Computed values

| Crystal | Case | Functional | Remark | As 3d5/2 relative binding energy (substrate line set to zero) [eV] |
|---|---|---|---|---|
| clean (110) surface of GaAs | surface As atom (bonded to 3 Ga, and to Zn of the adsorbate; 0.2 Å below the adsorbate-free surface's top heavy atom) beside reacted ZnEt2 (split into C2H5Zn (on As) and C2H5 (on Ga)), coverage 0.74 × 10¹⁴ cm⁻² | HSE06 ΔSCF on r²SCAN+rVV10 geometries | its lab check passed, but had no case like this; other products may be lower | 0.08 |